r2SCAN predicts that a Mo dopant on a Mg site (MoMg) in MgC2 (space group No. 136) (1 in 16) has a lattice parameter a of 3.927 Å, a c of 4.897 Å, an avg. dopant–NN distance (2 neighbors) of 2.134 Å and a ΔV/V (per-atom volumes) of -1.218 %. r2SCAN predicts that a Ta dopant on a Cu site (TaCu) in chalcopyrite CuBS2 (1 in 8) has a lattice parameter a of 5.007 Å, a c of 9.137 Å, an avg. dopant–NN distance (4 neighbors) of 2.321 Å and a ΔV/V (per-atom volumes) of 1.814 %. HSE06 gives O substituting for S (site 2 of 2) in SrB2S4 (space group P2/m) (1 in 16) a lattice parameter a of 5.093 Å, a b of 10.26 Å, a c of 10.27 Å, an avg. dopant–NN distance (2 neighbors) of 1.459 Å and a ΔV/V (per-atom volumes) of -2.381 %. r2SCAN gives a Te dopant on a Se site (TeSe) (site 3 of 3) in Sr4SSe3 (space group No. 13) (1 in 12) a lattice parameter a of 7.651 Å, a b of 8.840 Å, a c of 7.650 Å, an avg. dopant–NN distance (6 neighbors) of 3.208 Å and a ΔV/V (per-atom volumes) of 1.482 %. PBEsol predicts that a Te dopant on an Al site (TeAl) in chalcopyrite CuAlSe2 (space group No. 122) (10% Te) has a lattice parameter a of 5.578 Å, a c of 11.16 Å, an avg. dopant–NN distance (4 neighbors) of 2.821 Å and a ΔV/V (per-atom volumes) of 2.005 %. r2SCAN predicts that CoAsO4 (space group No. 30) has a lattice parameter a of 4.718 Å, a b of 4.246 Å and a c of 5.261 Å. r2SCAN gives In2Ga3PSb4 (space group Cm) a lattice parameter a of 7.562 Å, a b of 4.366 Å and a c of 18.09 Å. r2SCAN gives an Al dopant on a Ga site (AlGa) in In2GaAs3 (space group No. 4) (1 in 4) a lattice parameter a of 5.976 Å, a b of 5.959 Å, a c of 9.393 Å, an avg. dopant–NN distance (4 neighbors) of 2.468 Å and a ΔV/V (per-atom volumes) of 0.128 %. r2SCAN predicts that a Ge dopant on a Se site (GeSe) in zinc blende MgSe (1 in 27) has a lattice parameter a of 5.959 Å, an avg. dopant–NN distance (4 neighbors) of 2.676 Å and a ΔV/V (per-atom volumes) of 0.600 %. r2SCAN gives Co at a substitutional site (Co_V) in bcc V (6.25% Co) a lattice parameter a of 2.959 Å, an avg. dopant–NN distance (8 neighbors) of 2.544 Å and a ΔV/V (per-atom volumes) of -2.236 %. r2SCAN gives Ba2AgCu (space group No. 2) a lattice parameter a of 4.709 Å, a b of 6.753 Å and a c of 9.302 Å. PBEsol predicts that a Ni dopant on a Co site (NiCo) (3-fold site) in CoAg (space group No. 164) (6.25% Ni) has a lattice parameter a of 2.673 Å, a c of 17.72 Å, an avg. dopant–NN distance (3 neighbors) of 2.403 Å and a ΔV/V (per-atom volumes) of -0.268 %.